First-principles data

Formula & System & Theory & Remark & Transition-state energy (relative to the separated reactants) [eV] & Activation barrier (from the adsorbed state) [eV] & Shift of the transition-state energy by the inhibitor (inhibited less uninhibited surface, each at its best site) [eV] & Reaction energy (from the separated reactants to the adsorbed products) [eV] & Reaction energy (from the separated reactants to the separated products) [eV] \\
\hline
amorphous SiO2 with 4.1 OH per nm² & reaction O-H* + HfCl4 → O-HfCl3* + HCl at a full inhibitor layer of (dimethylamino)trimethylsilane (bound by SiMe3(NMe2) + H* → SiC3H9* + C2H7N; 2.8 per nm²), 1.45 nm² cell & optB88-vdW//r2SCAN+rVV10 & not checked against measurements; one patch of a glass that a learned potential made; the slab has a lower form & 0.65 & 1.31 & 1.34 & 0.01 & 0.32 \\